Sb2Se3S (space group #8) | PET-MAD-S 1.6+D3(BJ) (machine-learned potential) | G_VRH 12.96 GPa | E_VRH 32.85 GPa | frequency of the highest optical mode at Γ in the computed cell 317.5 1/cm | E_mix (ref. SbSe2 and SbS2, both C2/m) -5.553 meV/atom | Poisson's ratio (Hill) 0.267
Mg2CaP2 (space group #164) | DFT (PBEsol) (remark: without LO-TO splitting) | highest Γ-point phonon frequency 326 1/cm
ZnAgPtPd (space group #139) | SevenNet-0 (machine-learned potential) (remark: without LO-TO splitting) | highest Γ-point phonon frequency 185 1/cm
ZnHf2N (space group #166), -1.2% (0001) biaxial strain | PET-OMat-S (machine-learned potential) | E_strain 4.271 meV/atom | half-trace of the in-plane stress tensor (compression negative) -3.707 GPa
MnCo (space group Pmma), +0.5% biaxial strain in the (001) plane | HSE06 hybrid DFT | density of states within about 0.2 eV of the Fermi energy 0.437 states/eV per atom | avg. Fermi velocity vF 5.699 10⁵ m/s | E_strain 1.095 meV/atom | half-trace of the in-plane stress tensor (compression negative) 3.384 GPa
Al2Pt3Sc (space group #123) | r2SCAN meta-GGA | ΔHf -1.14 eV atom⁻¹
MgIn2SnAs4 (space group I-42m), at 1 GPa | HSE06 hybrid DFT | atomic volume 27.6 Å³ per atom
BaTiNb2O8 (space group P-3m1), +3% uniaxial strain along [11-20] | r2SCAN meta-GGA | atomic volume 17.1 Å³ per atom